Calculated properties

Within PBE, intermetallic PtCuAl<sub>3</sub> [P3m1, #156] is found to have a lowest optical phonon at the zone centre (negative if imaginary) of 107.2 cm⁻¹.
Within PBE, the iron cobalt nickel boride Fe<sub>3</sub>CoNi<sub>2</sub>B<sub>6</sub> [Amm2, #38] is found to have a lattice constant a of 9.026 Å, a lattice constant b of 2.890 Å, a lattice constant c of 7.308 Å, a density of 7.120 g/cm³ and a mean distance to the nearest neighbour of 1.962 Å.
the hafnium zirconium niobium oxide HfZrNb<sub>2</sub>O<sub>8</sub> [Pm, #6] (-0.75% uniaxial deformation along [001]) was studied in PBEsol, where its energy relative to the unstrained cell equals 0.399 meV/atom and its uniaxial stress, positive in tension equals -1.257 GPa.
Within PBE+D3(BJ), Ga<sub>4</sub>TeSe<sub>2</sub>S [P3m1, #156] (remark: without LO-TO splitting) is found to have a highest zone-center phonon frequency of 310 cm⁻¹.
MoSSe [P-6m2, #187] (+3% isotropic strain within the (0001) plane) was studied in PBE+D3(BJ), where its strain normal to the (0001) plane equals -1.053 %.
Within PET-OMAD-S (machine-learned potential), intermetallic NaMg<sub>14</sub>Nb [P-6m2, #187] (+3% isotropic strain within the (11-20) plane) is found to have an energy relative to the unstrained cell of 8.888 meV/atom and a mean in-plane stress, positive in tension of 2.082 GPa.
Within PBEsol, CuAu-I-type Ga<sub>2</sub>AsSb is found to have a density of 5.458 g/cm³, a mean distance to the nearest neighbour of 2.523 Å, a lattice constant a of 4.167 Å, a lattice constant c of 5.889 Å and a mean distance from the Ga site to its 4 nearest neighbours of 2.553 Å.
Within MACE-MPA-0 (machine-learned potential), SnSi<sub>5</sub>C<sub>6</sub> [P3m1, #156] is found to have a volume of 11.4 Å³ per atom.
Within LDA, intermetallic Pd<sub>3</sub>Mg [I4/mmm, #139] (in the unit cell of Pd<sub>3</sub>Tl) is found to have a density of states within about 0.2 eV of the Fermi level of 0.982 states/eV per atom.
titania [P4<sub>2</sub>/mnm, #136] (in the unit cell of SnO<sub>2</sub>) was studied in PBEsol, where its mean distance to the nearest neighbour equals 2.057 Å and its mean distance from the Ti site to its 6 nearest neighbours equals 2.069 Å.
Within PBE+D3(BJ), the scandium tantalum bismuth chloride ScTaBi<sub>2</sub>Cl<sub>2</sub> [P2/m, #10] is found to have a mean distance from the Bi site to its 6 nearest neighbours of 3.169 Å.
Within PBEsol, intermetallic TiPdZn<sub>2</sub> [P4/mmm, #123] (in the unit cell of TiNiZn<sub>2</sub>) is found to have a mean distance to the nearest neighbour of 2.562 Å and a mean distance from the Pd site to its 8 nearest neighbours of 2.536 Å.
YLuRu6C4 [P6/mmm] (+0.75% biaxial strain in the (0001) plane) was studied in PBEsol, where its density of states within about 0.4 eV of the Fermi level equals 0.458 states/eV per atom, its energy relative to the unstrained cell equals 1.893 meV/atom and its mean in-plane stress, positive in tension equals 3.642 GPa.
Within PBEsol, CuMn<sub>2</sub>AsSe<sub>4</sub> [Cm, #8] (-2% isotropic strain within the (001) plane) is found to have a lattice constant a of 13.62 Å, a lattice constant b of 3.950 Å, a lattice constant c of 6.589 Å, a density of 5.294 g/cm³, a mean distance to the nearest neighbour of 2.398 Å and a shortest distance from Mn to its first shell of neighbours of 2.400 Å.
Within WC, aluminium niobate [P2<sub>1</sub>, #4] is found to have a calculated smallest direct gap of 2.713 eV.
Within PET-MAD-S 1.6 (machine-learned potential), CuAlSSe [R3m] is found to have a volume of 20.1 Å³ per atom.
the cobalt silver silicide CoAgSi<sub>2</sub> [Pmn2<sub>1</sub>, #31] was studied in PBEsol (remark: doubtful: it includes the strain energy of another functional's geometry), where its formation energy equals -0.02 eV per atom.
Within PBE, TiGeSi [F222] (-1% uniaxial strain along [001]) is found to have a longest distance from Ti to its first shell of neighbours of 2.850 Å and a mean transverse strain of 0.179 %.
Within r²SCAN+rVV10, intermetallic PtNiAl [P3m1, #156] is found to have a density of states within about 0.2 eV of the Fermi level of 0.621 states/eV per atom and a mean Fermi velocity of 4.762 10⁵ m/s.
Within PBE+D3(BJ), the niobium tungsten molybdenum sulfide NbW<sub>2</sub>MoS<sub>8</sub> [Pmm2, #25] (-1% isotropic strain within the (010) plane) is found to have a volume of 17.3 Å³ per atom.
Within revPBE, FePtNi6 [Pmm2] is found to have a net magnetic moment of 0.87 μB per atom.
Sn3Ge4Te7 [C2/m] (-3% biaxial strain in the (010) plane) was studied in PBE, where its volume equals 28.3 Å³ per atom.
Si<sub>2</sub>HfCN<sub>2</sub> [P3m1, #156] was studied in SevenNet-l3i5 (machine-learned potential), where its lowest optical phonon at the zone centre (negative if imaginary) equals -191.9 cm⁻¹.
Within B3LYP, YScInN3 [P3m1] is found to have a calculated smallest direct gap of 3.634 eV.
the lead copper oxide PbCuO<sub>2</sub> [P4/mmm, #123] was studied in MACE-MPA-0 (machine-learned potential), where its volume equals 14.2 Å³ per atom.
the magnesium indium aluminum oxide MgInAlO<sub>4</sub> [R3m, #160] was studied in PBEsol (remark: without LO-TO splitting), where its highest zone-center phonon frequency equals 704 cm⁻¹.
CuBiTeCl<sub>2</sub> [Cmcm, #63] was studied in vdW-DF-cx, where its volume equals 24.6 Å³ per atom.
Within HSE06, the scandium tantalum niobium oxide Sc<sub>2</sub>TaNbO<sub>8</sub> [P2, #3] is found to have a calculated smallest direct gap of 5.241 eV.
the indium gallium aluminum antimonide In<sub>3</sub>GaAl<sub>2</sub>Sb<sub>6</sub> [Cm, #8] (+1.6% (100) biaxial strain, out-of-plane dimension fixed) was studied in PBEsol, where its mean distance to the nearest neighbour equals 2.725 Å, its shortest distance from Ga to its first shell of neighbours equals 2.669 Å and its longest distance from Ga to its first shell of neighbours equals 2.744 Å.
Al4PBi2Sb [P3m1] was studied in r2SCAN (remark: without LO-TO splitting), where its highest zone-center phonon frequency equals 411 cm⁻¹.
scheelite strontium tungstate (-4.5% isotropic strain within the (001) plane) was studied in WC, where its calculated smallest direct gap equals 4.432 eV.
the lanthanum hafnium zirconium oxide La<sub>4</sub>HfZr<sub>2</sub>O<sub>12</sub> [R-3, #148] (ε = +2% along [11-20], all other strain components zero) was studied in PBEsol, where its mean electron effective mass equals 1.46 electron masses.